Calculated properties

Within LDA, Sn2GePb9 (space group P3m1, no. 156) is found to have a density of states within about 0.4 eV of the Fermi level of 0.258 states/eV per atom, a shear modulus (Hill average) of 15.22 GPa, a Young's modulus (Hill average) of 40.28 GPa, an elastic constant C11 of 58.12 GPa, an elastic constant C12 of 28.02 GPa and an elastic constant C13 of 25.47 GPa.
Within MS-B86bl, Mo4CaBaO8 (space group Amm2, no. 38) is found to have a density of states within about 0.4 eV of the Fermi level of 0.305 states/eV per atom.
In2AuSc3 (space group P4/mmm, no. 123) was studied in PBEsol, where its density of states within about 0.4 eV of the Fermi level equals 0.849 states/eV per atom.
Within HSE06, Rh2MgCaN2 (space group Fmmm, no. 69) is found to have a density of states within about 0.4 eV of the Fermi level of 0.319 states/eV per atom.